Simulation summary

| Formula | Space group | Case | Theory | Remark | Result |
|---|---|---|---|---|---|
| SnGaCa | P63/mmc | at the r2SCAN equilibrium geometry | HSE06 + Boltzmann transport with a constant mean free path | the same calculation in r2SCAN missed its lab check; a component's sign depends on the scattering that is assumed | ordinary weak-field Hall coefficient at 295 K (negative if electron-like) (field along a) -41.5 ×10⁻¹⁰ m³/C; ordinary weak-field Hall coefficient at 295 K (negative if electron-like) (field along c) -35.5 ×10⁻¹⁰ m³/C; ordinary weak-field Hall coefficient at 295 K (negative if electron-like) (averaged over directions) -39.5 ×10⁻¹⁰ m³/C |
| freestanding (001)-oriented monoclinic Hf0.5Zr0.5O2 (P21/c) thin film with a thickness of 6 cation layers | - | cations ordered in alternating Hf and Zr planes, 1 H2O per surface, in-plane cell area 27 Å² | r2SCAN+rVV10 | not checked against measurements; sensitive to the arrangement of H | change from the bulk in the spacing between cation layers 1 and 2 (counted from the face with the higher vacuum level) 0.9 %; change from the bulk in the spacing between cation layers 2 and 3 (counted from the face with the higher vacuum level) 0.5 %; change from the bulk in the spacing between cation layers 3 and 4 (counted from the face with the higher vacuum level) 0.6 %; change from the bulk in the spacing between cation layers 4 and 5 (counted from the face with the higher vacuum level) 0.5 %; change from the bulk in the spacing between cation layers 5 and 6 (counted from the face with the higher vacuum level) 0.9 % |
| amorphous SiO2 with 4.1 OH per nm² | - | reaction O-H* + AlMe2(OiPr) → O-AlMe2* + iPrOH (AlMe2(OiPr) = isopropoxodimethylaluminium) at a full inhibitor layer of (dimethylamino)trimethylsilane (bound by SiMe3(NMe2) + H* → SiC3H9* + C2H7N; 2.8 per nm²), 1.45 nm² cell | rev-vdW-DF2//r2SCAN+rVV10 | not checked against measurements; one patch of a glass that a learned potential made; the slab has a lower form | transition-state energy (relative to the separated reactants) 0.31 eV; activation barrier (from the adsorbed state) 0.83 eV; reaction energy (from the separated reactants to the adsorbed products) -0.31 eV; reaction energy (from the separated reactants to the separated products) -0.19 eV |
| self-supporting (110)-cut sheet of tetragonal anatase (I41/amd) TiO2 made up of 18 layers of cations | - | nothing adsorbed on either face | r2SCAN+rVV10 | not checked against measurements | surface stress along the cell's 5.34 Å edge (positive if tensile) -1.22 N/m; surface stress perpendicular to the cell's 5.34 Å edge (positive if tensile) 0.75 N/m; magnitude of the shear surface stress along the cell's 5.34 Å edge 1.03 N/m |
| gaseous BMe(NH2) | - | name: amido(methyl)boron | CCSD(T)//ωB97X-D3(BJ) | not checked against measurements | vertical ionization energy 7.45 eV; adiabatic ionization energy 6.13 eV |
| Sn_Ru at the Σ3 (112)[1-10] STGB in CsCl-type RuAl | - | Ru-site substitution at the loosest site, GB area per solute 0.87 nm² | DFT-r2SCAN | not checked against measurements; the host has moments that may be an artifact | segregation energy from a substitutional site in bulk RuAl (negative if bound) -0.35 eV |
| amorphous In-Ga-Zn oxide (In:Ga:Zn = 1:4:1) | - | O atom (bonded to 1 In and 2 Ga at 1.87 to 2.15 Å), defect-free, quenched sample 2 | DFT-r2SCAN | such values missed their lab check; a learned potential made the glass | quadrupole coupling C_Q of ¹⁷O 5.50 MHz; field-gradient asymmetry η 0.61 |
| Ni3Si | Pm-3m | native Ni interstitial (Ni_i) | RPBE + defect scattering theory | not checked against measurements; may not be converged with the cell's size; a host atom left its site as it relaxed; another form has nearly the same energy | residual resistivity in the dilute limit 54.4 μΩ cm per at.% |
| CoSi2 | - | open step edge parallel to [11-2] between (111) terraces, cubic fluorite, unreconstructed, terrace termination: full Si-Co-Si layer, step height: one layer, vicinal plane: (375), terrace width: 9.4 Å, edge: lowest in PBEsol energy at midpoint μ, least coordinated edge atom: Si (CN 5), Si excess over bulk and terraces: 1 per period | DFT-PBEsol | the same calculation in r2SCAN+rVV10 missed its lab check | step formation energy per period (chemical potentials midway between the pure elements' limits) 1338 meV; step formation energy per length (chemical potentials midway between the pure elements' limits) 205.6 meV/Å; step formation energy per period (Co-rich, at pure Co's chemical potential) 1776 meV; step formation energy per period (Si-rich, at pure Si's chemical potential) 900 meV |
| gas-phase reaction GaH2(NHtBu) → GaH2 + NHtBu | - | - | CCSD(T)//PBE0-D3(BJ) | not checked against measurements | bond dissociation enthalpy at 298 K 375.2 kJ/mol |
| the reaction SiI3CH2CHCH2* → SiI2CH2CHCH2* + I* on Si-terminated IrSi(011) (axes b < a < c) | - | - | harmonic transition-state theory on optB88-vdW//rev-vdW-DF2 | the same calculation in rev-vdW-DF2 missed its lab check on barriers | log10 of the forward rate constant in s⁻¹ (200 °C) 7.4; log10 of the forward rate constant in s⁻¹ (300 °C) 8.4; log10 of the forward rate constant in s⁻¹ (400 °C) 9.1; log10 of the backward rate constant in s⁻¹ (300 °C, per site at unit coverages) -8.2; log10 of the reaction probability per collision from the gas (300 °C) -0.1 |
| SiH4 on O-precovered Ru(0001) (7.9 O/nm²) | - | slab area 1.02 × 10⁻¹⁴ cm² per cell | optB88-vdW//rev-vdW-DF2 | the same calculation in rev-vdW-DF2 missed its lab check on clean surfaces; it may split as it lands | adsorption energy (negative if bound) -1.54 eV |
| a-Ta2O5 with an OH site density of 4.7 sites/nm² | - | reaction O-H* + Ru(EtCp)2 → O-Ru(EtCp)* + EtCpH (Ru(EtCp)2 = bis(ethylcyclopentadienyl)ruthenium) at a full inhibitor layer of butanethiol (bound by BuSH + OH* → C4H9S* + H2O; 3.1 per nm²), 1.27 nm² of surface per supercell | optB88-vdW//r2SCAN+rVV10 | not checked against measurements; from a constrained structure, not a true saddle; one patch of a glass that a learned potential made; the slab has a lower form | transition-state energy (relative to the separated reactants) 0.36 eV; activation barrier (from the adsorbed state) 1.43 eV; shift of the transition-state energy by the inhibitor (inhibited less uninhibited surface, each at its best site) 0.52 eV |
| zinc blende ZnSe | F-43m | substitutional W on the Zn site (W_Zn), under the most favourable growth conditions for the dopant, Δμ_W = 0 eV and Δμ_Zn = -0.79 eV relative to the elemental phases | r2SCAN with HSE06 band edges | an unsure finite-size correction; not checked against measurements | formation energy with Fermi level at valence band top (charge +4) 1.52 eV; formation energy with Fermi level at valence band top (charge +3) 1.11 eV |
| reaction [In(H2O)6]³⁺ + C6H15NO3 ⇌ [In(C6H15NO3)(H2O)3]³⁺ + 3 H2O in aqueous solution | - | ligand, in any protonation state: triethanolamine | ωB97M-V/SMD//B3LYP-D4 with no outer waters | this method missed its lab check; the method's mean absolute error on like measurements is 8.1 log units | log10 of the binding constant at 25 °C 13.8; standard Gibbs energy of reaction at 25 °C -78.7 kJ/mol |
| lone nickel (Ni) atom on free-standing monolayer h-BN with an isolated B vacancy, lattice stretched 2% in both in-plane directions | - | - | r2SCAN+rVV10 | not checked against measurements; leaving the opening costs more | barrier to pass through the sheet from where it lands 0.74 eV |
| hexagonal La2O3 | P-3m1 | substitutional F on the O site complexed with the O vacancy (F_O–V_O), in the lowest-lying minimum on its diffusion path | DFT-PBEsol | the pair may not be bound; a rival form or path lies close; not checked against measurements | relaxation volume (charge +3, Fermi level at the valence band top) 7.6 Å³; relaxation volume (charge +3, Fermi level at the conduction band bottom) 8.6 Å³ |
| low-density amorphous InGaZnO4 (5.24 g/cm³) | - | O atom (bonded to 2 In and 1 Zn; 3.27 Å from the defect) at an O vacancy holding one H (charge -1; as H on metal; the missing O was bonded to 2 Ga and 1 Zn; nearest metals Ga at 1.8 Å, Ga at 1.9 Å, Zn at 2.4 Å, Zn at 3.1 Å and Zn at 3.3 Å) | DFT-r2SCAN | such values missed their lab check; a learned potential made the glass; metals trap two of the electrons, and in HSE06 such forms are almost never as stable as charge +1 | quadrupole coupling C_Q of ¹⁷O 4.03 MHz; field-gradient asymmetry η 0.45 |
| La2PI2 | P-3m1 | at the r2SCAN equilibrium geometry | r2SCAN + SOC | without dispersion, so weakly bound layers or chains may lie too far apart | product ρλ of resistivity and mean free path (constant mean free path, along a) 25.6 ×10⁻¹⁶ Ω m²; product ρλ of resistivity and mean free path (constant mean free path, along c) 2010 ×10⁻¹⁶ Ω m²; product ρλ of resistivity and mean free path (constant mean free path, from the conductivity's mean over directions) 38.1 ×10⁻¹⁶ Ω m² |
| gaseous MoCl4(OEt) | - | name: tetrachloro(ethoxo)molybdenum | ωB97X-D3(BJ) | - | Hirshfeld charge on the Mo atom 0.72 e; least positive Hirshfeld charge on one Cl atom -0.23 e; most positive Hirshfeld charge on one Cl atom -0.16 e; Hirshfeld charge on the ethoxo ligand 0.05 e; Hirshfeld spin population on the Mo atom 0.79; lowest Hirshfeld spin population on one Cl atom 0.05 |
| SiHCl3 adsorbed on the Cu(111) surface | - | - | optB88-vdW//rev-vdW-DF2 | the same calculation in rev-vdW-DF2 missed its lab check on binding energies | harmonic free energy of adsorption at 10 Pa (200 °C) 0.70 eV; harmonic free energy of adsorption at 10 Pa (300 °C) 0.93 eV; harmonic free energy of adsorption at 10 Pa (400 °C) 1.16 eV |
| AlN(10-10), with one NH2 on each top Al and one H on each top N | - | reaction N-H* + ZrCp(NMe2)3 → N-Zr(C5H5)(NMe2)2* + HNMe2 (first ligand exchange), 0.93 nm² cell | r2SCAN+rVV10 | - | zero-point correction to the activation barrier (from the adsorbed state) -0.09 eV; zero-point correction to the transition-state energy (relative to the separated reactants) -0.08 eV; zero-point correction to the adsorption energy before reaction 0.01 eV; zero-point correction to the reaction energy (from the separated reactants to the separated products) 0.00 eV |
| wurtzite Zn0.67Mg0.33O with 2.08% of the anions replaced by S | - | zero pressure, one Zn32Mg16O47S SQS | DFT-r2SCAN | not checked against measurements | static permittivity perpendicular to c (at fixed strain) 7.42; static permittivity along c (at fixed strain) 8.44 |
| otherwise H-covered Ge(001)-2×1 | - | reaction SiHCl3(g) → SiHCl2* + Cl* (dissociative adsorption; SiHCl2 goes to the Ge atom and Cl to the Si atom) at the two atoms of one dimer (bare Ge and bare Si), 2.56 nm² cell | RPBE//r2SCAN+rVV10 | r2SCAN+rVV10 missed its lab check on barriers | activation barrier (from the adsorbed state) 0.17 eV; transition-state energy (relative to the separated reactants) 0.55 eV; reverse barrier 1.67 eV; overall barrier (largest rise from any state to a later one) 0.55 eV |
| the gas-phase dissociation Nb(NtBu)Cl → Nb(NtBu) + Cl | - | - | PBE0-D3(BJ)//ωB97X-D3(BJ) | not checked against measurements | bond dissociation energy at 0 K 4.64 eV |
| the aqueous equilibrium [ZrF(OH)(H2O)6]²⁺ + HF ⇌ [ZrF2(H2O)6]²⁺ + H2O | - | - | ωB97M-V/SMD//B3LYP-D4 with 12 explicit outer waters plus a DLPNO-CCSD(T) correction found without them | not checked against measurements, and ωB97M-V/SMD's mean absolute error on binding constants is 1.8 log units | log10 of the equilibrium constant at 25 °C 8.2 |
| adsorbed cyclo-C(CC)CCCHCHCH on the (321) surface of molybdenum | - | - | RPBE//rev-vdW-DF2 | the same calculation in rev-vdW-DF2 missed its lab check | formation energy (against CH4(g) and H2(g)) 9.54 eV |
| reaction Ir(MeCp)(chd)* + O* → Ir(cyclo[CH2CHCHCHCHCH])(MeCp)* + OH* on Ir(111) precovered with 5.0 O per nm² | - | 1.61 nm² cell, chd: 1,3-cyclohexadiene | RPBE//rev-vdW-DF2 | - | activation barrier from the separately adsorbed reactants 0.80 eV |
| the gas-phase ion-pair formation e⁻ + InH2(iPr) → InH2⁻ + iPr⁺ + e⁻ | - | - | CCSD(T)//ωB97X-D3(BJ) | not checked against measurements | thermochemical threshold energy at 0 K 8.36 eV |
| abstraction reaction BBr3 + SiCl3 → BBr2 + SiBrCl3 in the gas phase | - | - | ωB97X-D3(BJ) | - | activation entropy at 298 K and 1 bar (from separated reactants, doublet path) -173.3 J/(mol K); zero-point contribution to the activation enthalpy (from separated reactants, doublet path) 0.7 kJ/mol |
| (010) facet of polar orthorhombic ZrO2 (space group Pca21) | - | polar axis c, with water at a chemical potential of -1.5 eV from a free molecule's energy at 0 K, lowest termination found | r2SCAN+rVV10 | not checked against measurements | water coverage 7.5 H2O per nm² |
| phosphosilicate glass (PSG) with P:Si = 1:8 (Si32P4O74 model) | - | reaction P=O + H2O → P(OH)-OH of one molecule with one P=O bond, at one 1.45 Å bond picked for a low transition state and for a low product, with the attacked P bonded to 4 O, and the double bond's O to 1 P | PBE0-D3(BJ) on r2SCAN+rVV10 geometries | the glass is a bond-switching model | computed gap of the cell at Γ (before the molecule comes) 7.79 eV; computed gap of the cell at Γ (with the molecule beside it, before it reacts) 7.75 eV; computed gap of the cell at Γ (at the transition state) 7.39 eV; computed gap of the cell at Γ (in the product) 7.50 eV |